Calculated properties

- TlCu2SeS2 (Cc): r²SCAN cell volume per atom 21 Å³ per atom